Simulation summary

## freestanding (1̄11)-oriented monoclinic ZrO₂ (P21/c) thin film with a thickness of 6 cation layers, bare, doped with 1 Zn for Zr and 1 O vacancy per 44 Å² cell, dopants in the second cation layer
PBEsol on r2SCAN+rVV10 geometries results
remark: the same calculation in r2SCAN+rVV10 missed its lab check
segregation energy from the film's middle (negative if favorable): -0.475 eV per Zn